Compound	Space group	Case	Method	Remark	Work function Φ [eV]
(10-10) hexagonal HfTiGe surface	P-62m, #189	6.1 Å film	HSE06	-	4.04
(101) tetragonal Co5CuGa4 surface	P4/mmm, #123	11.1 Å film	r2SCAN+rVV10	-	4.28
Y3Zn2Ga	P-3m1	(11-20) surface, 10.0 Å film	PBEsol	-	3.60
TmFe2Si2	I4/mmm	(100) surface, 3.9 Å film	r2SCAN	doubtful	4.18
RhPt2B	Pmmn	(100) surface, 6.9 Å film	r2SCAN	-	4.91
(110) tetragonal Ta4NbW surface	P4/mmm, #123	4.6 Å film	r2SCAN	-	4.65
(11-20) beta-ThSi2 surface	-	12.3 Å film	HSE06	-	3.63
TaSn2S4Se2	-	Te substituting for S (next to 3 Sn) in a sheet, 1 in 12	PBEsol	doubtful	5.38
(001) tetragonal Sn5As4P surface	I4/mmm, #139	14.2 Å film	r2SCAN+SOC	doubtful	4.24
(10-10) trigonal PtB surface	P-3m1, #164	15.9 Å film	r2SCAN	doubtful	5.47
(001) monoclinic RhCo surface	P2/m, #10	6.3 Å film	LDA	-	5.18
(110) cubic CrIrAl2 surface	Fm-3m, #225	8.5 Å film	r2SCAN	-	4.90